DFT results

Calculations on HfMoN2 (P-6m2) with DFT-r2SCAN yield a N(E) within ~0.2 eV of EF of 0.246 states/eV per atom and an average electron speed at the Fermi level of 2.209 10⁵ m/s. With DFT-HSE06, we obtain for the Au₄Nb (101) surface (I4/mmm) (8.6 Å slab) a N(E) within ~0.2 eV of EF of 0.415 states/eV per atom. With SCAN+rVV10, we obtain for Sc2N (I41/amd) a N(E) within ~0.2 eV of EF of 0.924 states/eV per atom. Calculations on a 2D sheet of TaHf₂Se₆ (R3̄) (N = 2 layers) with vdW-DF-C09 yield a N(E) within ~0.2 eV of EF of 0.431 states/eV per atom. With DFT (LDA), we obtain for the Ni₃Pd (010) surface (C2/m) (3.9 Å slab) a N(E) within ~0.2 eV of EF of 1.976 states/eV per atom, a spin polarization near the Fermi level of -81.30 % and a maximum spin magnetic moment on a single atom of 0.867 μB. Calculations on a (110) slab of CuCo₄ (~12 Å thick ({210} of the parent cubic lattice), outermost Co replaced by Ru) with DFT-HSE06 yield a N(E) within ~0.2 eV of EF of 0.278 states/eV per atom, a spin polarization near the Fermi level of -25.63 % and a maximum spin magnetic moment on a single atom of 2.190 μB. Calculations on Sn₂MgNa₆ (C2/m) with r²SCAN+SOC yield a N(E) within ~0.2 eV of EF of 0.055 states/eV per atom. Calculations on the InZr₅ (010) surface (Cmmm) (13.6 Å slab) with HISS yield a N(E) within ~0.2 eV of EF of 1.138 states/eV per atom. Calculations on the (10-10) surface of Nb2Mn3Al (P63/mmc) (4.2 Å film) with DFT-PBEsol yield a N(E) within ~0.2 eV of EF of 1.417 states/eV per atom, a spin polarization near the Fermi level of -13.16 % and a maximum spin magnetic moment on a single atom of 3.106 μB. With r²SCAN+rVV10, we obtain for B2 CdAg a N(E) within ~0.2 eV of EF of 0.249 states/eV per atom and an average electron speed at the Fermi level of 15.62 10⁵ m/s. With vdW-DF, we obtain for the In₂Sc₄O (001) surface (I4/mmm) (15.1 Å slab) a N(E) within ~0.2 eV of EF of 0.583 states/eV per atom. Calculations on the (001) surface of Ir2NiGe4 (C2/m) (11.1 Å film) with HISS yield a N(E) within ~0.2 eV of EF of 0.332 states/eV per atom. Calculations on the Sn₂Ta (101) surface (I4/mcm) (4.3 Å slab) with DFT-PBEsol (remark: doubtful: the cells may differ in a second way, such as a distortion that only some of them made, so their differences needn't come from the stated change) yield a N(E) within ~0.2 eV of EF of 0.786 states/eV per atom. Calculations on Mg5La2Sc (I4/mmm) with DFT-r2SCAN yield a N(E) within ~0.2 eV of EF of 0.849 states/eV per atom. With DFT-HSE06, we obtain for the ZnCu₆Au₅ (001) surface (Immm) (17.7 Å slab) (remark: doubtful) a N(E) within ~0.2 eV of EF of 0.258 states/eV per atom. With TM, we obtain for the GaPtBa (001) surface (P2₁3) (6.8 Å slab) a N(E) within ~0.2 eV of EF of 0.419 states/eV per atom. With DFT-r2SCAN, we obtain for the Cu₂Au₃ (001) surface (C2/m) (8.9 Å slab) (remark: doubtful: the k-mesh, or the interpolation on it, may be too coarse) a N(E) within ~0.2 eV of EF of 0.254 states/eV per atom. With DFT (LDA), we obtain for the Ni₄YAs₂ (001) surface (P4₂/mnm) (5.6 Å slab) a N(E) within ~0.2 eV of EF of 0.948 states/eV per atom. With DFT-r2SCAN, we obtain for the Ni₂Ti₆N (100) surface (C2/m) (15.1 Å slab) a N(E) within ~0.2 eV of EF of 1.029 states/eV per atom. Calculations on RbCsO₂Cl (Cm) with mBEEF yield a N(E) within ~0.2 eV of EF of 1.908 states/eV per atom. With DFT (LDA), we obtain for the Au₂SbTe (112̄0) surface (R3̄m) (6.1 Å slab) a N(E) within ~0.2 eV of EF of 0.408 states/eV per atom. With DFT-HSE06, we obtain for a (001) slab of MnZrGe (thickness: approx. 14 Å, indexing: ordered cell, substitution: Ta for outermost Zr) a N(E) within ~0.2 eV of EF of 0.349 states/eV per atom, a spin polarization near the Fermi level of -4.49 % and a maximum spin magnetic moment on a single atom of 2.979 μB. Calculations on the InPt₂Y (010) surface (P2₁/m) (4.4 Å slab) with SOGGA (remark: doubtful) yield a N(E) within ~0.2 eV of EF of 0.434 states/eV per atom. With DFT (LDA), we obtain for Zn₂Pt₃ (R3̄m) a N(E) within ~0.2 eV of EF of 0.508 states/eV per atom.